First-principles data

1. monoclinic HfO2(-111) hydroxylated to 2.3 bridged and 2.3 terminal OH groups/nm², surface O atom (bonded to H and 3 Hf; donating an H bond to Cl; 1.1 Å below the adsorbate-free surface's top heavy atom) beside reacted SiMe2Cl2 (split into C2H6ClSi (on Hf and O) and Cl (on Hf)), coverage 0.76 × 10¹⁴ cm⁻²: r2SCAN on r2SCAN+rVV10 geometries (remark: other products may be lower) ground-state Bader charge of O -1.38 e, final-state Bader charge of O, including the core-hole charge -0.89 e
2. bare Al(111) facet, reaction GaMe3 → GaMe2* + Me* (dissociative adsorption), slab model with a 1.10 nm² lateral cell: r2SCAN+rVV10 zero-point vibrational contribution to the activation energy out of the adsorbed precursor state -0.02 eV, change in the transition-state energy on including ZPE, versus separated reactants 0.02 eV, zero-point correction to E_ads before reaction 0.04 eV, ZPE(product) − ZPE(separated reactants) 0.01 eV
3. free-standing (111) slab of polar orthorhombic (Pca21) HfO2 with 6 cation layers, c as the polar axis, per 1×2 cell of area 90 Å²: 2 Al replacing Hf in the innermost layers, 1 O missing, negative surface decorated with 2 H⁺ and positive surface with as many OH⁻: PBEsol on r2SCAN+rVV10 geometries (remark: not checked against measurements; sensitive to the arrangement of H; its sign can depend on which middle layer the dopants took) ΔE_vac(doped) − ΔE_vac(undoped) with ΔE_vac taken as positive minus negative polar face 0.07 eV
4. Ge(110), with one H on each top Ge atom, etch step (*Ge)(*GeH)2GeH + CF2(g) → (*Ge)(*GeH)GeH-CF2-*GeH (CF2 inserting into the Ge-Ge chain bond), 1.36 nm² cell: HSE06-D3(BJ)//r2SCAN+rVV10 (remark: r2SCAN+rVV10 missed its lab check on barriers; a barrierless path may exist) forward barrier from the adsorbed state 0.84 eV, relative TS energy (separated reactants = 0) 0.69 eV, reverse activation energy 1.91 eV, overall energy barrier (largest rise from any state to a later one) 0.84 eV
5. a shorted capacitor of wurtzite Al0.67Sc0.33N (0001) between Ti-ended TiN(111) electrodes, 8 cation planes thick, ordered alloy with zigzag chains of the rarer cation, rock-salt TiN strained to fit the film, single domain, with Ga in place of all the outermost cations at its top interface, polarized toward the top interface: HSE06 band edges on the r2SCAN+rVV10 line-up (remark: this method missed its lab check; the electrode is strained by up to 5.6%; an interface reacted) φ_Bn at the interface where P points from the electrode into the film 0.84 eV, n-type Schottky barrier with polarisation pointing towards the interface 0.95 eV, hole Schottky barrier height with polarization pointing away from the interface 3.29 eV, p-type SBH (polarization into the interface) 3.19 eV
6. single Mn adatom at a densely packed step edge of V(110): transition-state theory on RPBE with PBEsol's prefactor (remark: the same calculation in r2SCAN+rVV10 missed its lab check on barriers; functionals disagree on its spin; only a scale, as the barrier is under 3 kT) hop frequency per pathway on the terrace at 400 °C 1.3e+11 s⁻¹
7. monoclinic gallium sesquioxide, Be replacing Ga, charge 0, spin 1/2, on the Ga site with 4 O at a mean 1.84 Å, about Cs symmetry, nucleus: Ga with 4 O at 1.83 to 1.88 Å, 4.38 Å from the atom with the most spin: HSE06 hybrid DFT (remark: the isotropic part lacks core polarization) isotropic hyperfine parameter a(⁶⁹Ga) -2.56 MHz, dipolar hyperfine coupling T(⁶⁹Ga) (A∥ = A_iso + 2T) 0.20 MHz
8. wurtzite gallium mononitride, pair made of F replacing N and Mn replacing Ga, ground-state structure at each charge state q: DD-r2SCAN (remark: not checked against measurements) relaxation volume for q = +2, E_F at the VBM 7.2 Å3, V_rel (q = +2, E_F = CBM) 19.2 Å3, strain derivative of the defect formation energy, dE_f/dε, for biaxial tension in the (001) plane, q = +2, E_F at the VBM -277 meV/%, dE_f/dε for uniaxial stress ∥ [100] (ε > 0 in tension, q = +2, E_F = E_VBM, min. over orientations) -114 meV/%, max. dE_f/dε over orientations (uniaxial stress ∥ [100], tensile ε > 0, q = +2, E_F = E_VBM) -83 meV/%
9. wurtzite GaN co-doped with Li (12.5% of cation sites) and Ta (12.5% of cation sites), unstressed, one Ga36Li6Ta6N48 SQS, uniform polarity inversion across the flat-layer hexagonal state: r2SCAN+rVV10 mean anion travel with respect to the cation sublattice 1.130 Å, effective anion charge averaged over the switching path -2.97 e
10. single Ni adatom at a densely packed step edge of Nb(110): transition-state theory on PBEsol (remark: the same calculation in r2SCAN+rVV10 missed its lab check on barriers) hop frequency per pathway on the terrace at 25 °C 200000 s⁻¹, hop frequency per pathway on the terrace at 100 °C 5e+06 s⁻¹, hop frequency per pathway on the terrace at 250 °C 1.9e+08 s⁻¹, hop frequency per pathway on the terrace at 400 °C 1.5e+09 s⁻¹
11. first transition state in the aqueous cleavage of the Si-O bond of Si(OH)3-OH by acid hydrolysis with H3O⁺, 2 further explicit waters, etchant at 1 mol/L, associative path; at this point: Si-O forms: B3LYP-D4/C-PCM Si–O(leaving group) distance 1.741 Å, imag. freq. (abs. value) 122 cm-1, d(Si–O) of the forming bond 2.237 Å, angle between the forming bond and the leaving-group bond 178 degrees
12. (OH + H)/Si(100)-(2×1) (one pair per dimer, all OH on one side of the row), O atom (in a molecule with no bond to the surface; bonded to C; accepting 2 H bonds from O) of intact adsorbed benzaldehyde, coverage 0.85 × 10¹⁴ cm⁻²: PBEsol ΔSCF on r2SCAN+rVV10 geometries (remark: its lab check passed, but had no case like this; the surface is metastable, as it has a lower form; at best metastable, as a reacted form is lower; less sure, as electrons probably drifted into a level that the hole pulls down) O 1s core-level binding energy (CLBE, from the surface's pre-adsorption vacuum level, aligned to one measured peak) 537.33 eV
13. NH3-promoted aqueous hydrolysis of SiH3-H at the Si-H bond, 3 additional explicit H₂O, etchant at 1 mol L⁻¹, associative reaction path: ωB97M-V/C-PCM//B3LYP-D4 (remark: this method missed its lab check) Gibbs free energy of the reactant complex relative to the separated reactants at 25 °C 31.4 kJ mol⁻¹, Gibbs free energy of the first transition state (Si-O bond formation and H transfer) relative to the separated reactants at 25 °C 73.5 kJ mol⁻¹, Gibbs free energy at 25 °C of adduct intermediate Int1 referenced to the infinitely separated reactants 67.9 kJ mol⁻¹, Gibbs energy of the 2nd intermediate with respect to the infinitely separated reactants at 25 °C (bond ruptured, new group attached to the centre) 82.4 kJ mol⁻¹, product-complex free energy at 25 °C, referenced to the free reactants -32.9 kJ mol⁻¹
14. cobalt monoaluminide (Pm-3m), freestanding NW (wire axis ∥ [111], D = 1.47 nm), periodic Al37Co37 cell of 74 atoms, current parallel to the wire, at 300 K: r2SCAN on rescaled PBEsol geometries (remark: not checked against measurements; functionals differ widely on its moments; the k-mesh may miscount a channel) ballistic conductance at -0.2 eV relative to the Fermi level 11.2 G₀, ballistic conductance at -0.1 eV relative to the Fermi level 10.6 G₀, ballistic conductance at +0.1 eV relative to the Fermi level 9.37 G₀, ballistic conductance at +0.2 eV relative to the Fermi level 8.02 G₀
15. gas-phase dissociation La(OH)(OEt)2 → La(OH)(OEt) + OEt: PBE0-D3(BJ)//ωB97X-D3(BJ) (remark: not checked against measurements; a structure keeps a stray imaginary mode) bond dissociation energy at 0 K 4.38 eV
16. TiN(100) after 2.8 per nm² N-to-3 F replacements on the bare surface, recoil ejection of TiF4 from the surface, TiF4 kicked as a unit along the outward surface normal, shared ligands included, bound by 1 Ti-N and 4 F-Ti bonds, Ti 0.20 Å below the topmost atom, 0.71 nm² supercell, T = 0 K: r2SCAN molecular dynamics (remark: not checked against measurements; the threshold for a recoil of one of its atoms alone could be quite different) minimum recoil kinetic energy needed to escape the surface 8.79 eV, recoil-threshold to frozen-atom-removal energy ratio 1.07
17. amorphous GaZnO_x (Ga/Zn = 2/1), Zn atom (bonded to 4 O; 3.38 Å from the defect) at an O vacancy holding one H (charge +1; as H on metal; the missing O was bonded to 3 Ga; nearest metals Ga at 1.7 Å, Ga at 2.1 Å, Ga at 3.0 Å, Ga at 3.0 Å and Zn at 3.1 Å): r2SCAN meta-GGA (remark: such values missed their lab check; a learned potential made the glass) C_Q (e²qQ/h) of ⁶⁷Zn 22.9 MHz, quadrupolar asymmetry parameter η_Q 0.31
18. rutile germanium(IV) oxide (P4_2/mnm), Cd replacing Ge, charge -1, spin 1/2, about D2h symmetry, nucleus: O with 2 Ge at 1.83 to 1.85 Å and 1 Cd at 2.07 Å, 2.07 Å from the atom with the most spin, mean of 4 alike: HSE06 hybrid DFT ¹⁷O isotropic hyperfine coupling constant -42.1 MHz, ¹⁷O dipolar hyperfine coupling T (A∥ = a_iso + 2T) -30.9 MHz, ¹⁷O quadrupolar coupling constant C_Q 8.48 MHz, electric field gradient asymmetry parameter 0.33, net unpaired spin inside the atomic Voronoi polyhedron 0.179 electrons, spin-up minus spin-down s occupation in the atom's PAW sphere 0.006 electrons
19. monoclinic zirconium(IV) oxide, pair made of C replacing O and Ti replacing Zr, charge +1, spin 1/2, on the O site with 3 Zr at a mean 2.09 Å, about C1 symmetry, nucleus: O with 3 Zr at 2.04 to 2.15 Å, 2.85 Å from the atom with the most spin: HSE06 hybrid DFT (remark: this charge is never the stable one) ¹⁷O isotropic hyperfine coupling constant -14.3 MHz, ¹⁷O dipolar hyperfine coupling T (A∥ = a_iso + 2T) -4.37 MHz, ¹⁷O quadrupolar coupling constant C_Q 0.70 MHz, electric field gradient asymmetry parameter 0.82, net unpaired spin inside the atomic Voronoi polyhedron 0.033 electrons, spin-up minus spin-down s occupation in the atom's PAW sphere 0.002 electrons
20. silicon-rich hydrogenated amorphous silicon nitride (SiN:H) with 13% H (modelled as Si52N56H16), reaction Si-N + HCl → Si-Cl + H-N of one molecule with one Si-N bond, at one 1.73 Å bond picked as typical, with the attacked Si bonded to 1 H, 2 N and 1 Si, and the leaving N to 3 Si at angles of 108° and 127° to the bond: rev-vdW-DF2 on r2SCAN+rVV10 geometries (remark: the same calculation in r2SCAN+rVV10 missed its lab check on reaction energies; the glass is a bond-switching model; the attacked bond doesn't fully break) net reaction energy E_rxn (reference: molecule in vacuum and empty glass matrix, negative values favorable) 0.87 eV
21. HfCp2Cl2 adsorbed on Hf/N-terminated HfN(100): rev-vdW-DF2 minimum adsorbate–surface Cl–Hf distance 2.64 Å, maximum Hf-C bond length within the adsorbate 2.53 Å, length of the longest C-C bond within the adsorbed species 1.43 Å, internal Hf-Cl bond length of the adsorbate 2.58 Å
22. aqueous-phase Si-N cleavage by HF + H3PO4 in Si(NHSiH3)2F-NHSiH3 (SiN cluster model), explicit solvation by 3 extra waters, 1 molar etchant in preassociated form, associative channel: ωB97M-V/SMD//B3LYP-D4 (remark: this method missed its lab check; another of the molecules may react from a side branch more easily; rough, as its top isn't a saddle; ωB97M-V's Si-N barriers are far below those from measured etch rates) gas-phase electronic contribution to ΔG‡ at 25 °C -61.8 kJ mol⁻¹, zero-point component ΔE_ZPE of the Gibbs activation energy at 25 °C 10.5 kJ mol⁻¹, thermal enthalpy part of the Gibbs energy barrier at 25 °C -0.4 kJ mol⁻¹, −TΔS‡ at 25 °C 57.0 kJ mol⁻¹
23. amorphous In-Ga-Zn oxide (In:Ga:Zn = 2:3:1), In atom (bonded to 5 O and 1 H; to 6 O without the defect; 2.11 Å from the defect) at an O vacancy holding two H (charge +2; as one H on metal and a hydroxyl; the missing O was bonded to 1 In and 2 Ga; nearest metals Ga at 1.9 Å, In at 2.1 Å, Ga at 2.5 Å, In at 3.1 Å and Ga at 3.5 Å): HSE06 on r2SCAN geometries (remark: such values missed their lab check, which had only other elements; a learned potential made the glass) indium-115 quadrupolar coupling C_Q 248 MHz
24. attack of the HO2⁻ anion on the Si-N bond of the silicon nitride model cluster Si(OH)3-NHSi(OH)3 in aqueous solution, cleaving it with the O-O bond of the anion preserved, 3 additional explicit H₂O, etchant at 1 mol L⁻¹, associative reaction path: ωB97M-V/SMD//B3LYP-D4 (remark: this method missed its lab check; ωB97M-V's Si-N barriers are far below those from measured etch rates) gas-phase electronic contribution to ΔG‡ at 25 °C 40.4 kJ mol⁻¹, implicit solvation contribution to the free energy barrier at 25 °C 9.9 kJ mol⁻¹, zero-point component ΔE_ZPE of the Gibbs activation energy at 25 °C -4.6 kJ mol⁻¹, thermal enthalpy part of the Gibbs energy barrier at 25 °C -3.1 kJ mol⁻¹, −TΔS‡ at 25 °C 6.7 kJ mol⁻¹